When SrZrAs$_{2}$ [R$\bar{3}$m] is calculated with hybrid DFT (HSE06), the ρ$_{calc}$ is 5.50 g cm⁻³ and the decomposition energy ΔE$_{d}$ (compound minus competing phases) is -45 meV atom⁻¹.
When HgS [Pa$\bar{3}$] is calculated with DFT-PBE, the ρ$_{calc}$ is 7.97 g cm⁻³, the decomposition energy ΔE$_{d}$ (compound minus competing phases) is 98 meV atom⁻¹, the E$_{coh}$ is 1.68 eV per atom and the total density of states (TDOS) at E$_{F}$ is 0.02 per eV per atom. In the lab, HgS (alpha, P3121) shows a density of 8.1 g/cm³ (298 K). In the lab, HgS (phase not stated) shows a cohesive energy of 398.3 kJ/mol (enthalpy of atomisation at 298 K).
We ran DFT (r2SCAN) on Cs$_{2}$SrTa$_{2}$O$_{7}$ [I4/mmm] and found that its ρ$_{calc}$ is 7.05 g cm⁻³ and its E$_{coh}$ is 6.21 eV per atom.
We ran r2SCAN+U on LiMn$_{2}$F$_{6}$ [Pc] and found that its ρ$_{calc}$ is 3.57 g cm⁻³.